First-principles data

[r²SCAN] Zr5Ge2As (I4/mcm): R(450 nm) = 45 %, R(550 nm) = 46 %, R(633 nm) = 46 %, R(650 nm) = 47 %
[r²SCAN] Y2Ni4GeSb3 (P-4m2, #115): R(450 nm) = 46 %, R(550 nm) = 49 %, R(633 nm) = 49 %, R(650 nm) = 49 %
[r²SCAN] Zr5Sn (Cmmm): R(450 nm) = 56 %, R(550 nm) = 53 %, R(633 nm) = 51 %, R(650 nm) = 53 %
[r²SCAN] La3Rh2IrSn3 (P-62m, #189): R(450 nm) = 51 %, R(550 nm) = 49 %, R(633 nm) = 47 %, R(650 nm) = 48 %